Calculated properties

Q: What does HSE06 give for H_i point defect near the interface of a-Y2O3 on a-SiO2 (5.6 Å into the amorphous Y2O3 from interface 2, bonded to 1 O + 1 Y at charge +1, bonded to 4 Y at charge -2) (remark: one site in one model; a metastable level; the H stays a proton, with its electrons on the stack's own atoms; this method missed its lab check; includes rebonding)?
A: The Franck–Condon (vertical) transition level from charge +1 to 0, above Ev of a-Y2O3 is 5.19 eV, the E(q = 0, geometry of q = +1) − E(q = 0, relaxed geometry) is 1.34 eV, the Franck–Condon (vertical) transition level from charge 0 to +1, above Ev of a-Y2O3 is 2.55 eV, the E(q = +1, geometry of q = 0) − E(q = +1, relaxed geometry) is 1.31 eV and the 1D configuration coordinate offset ΔQ, charge states +1/0 is 5.9 amu^½ Å.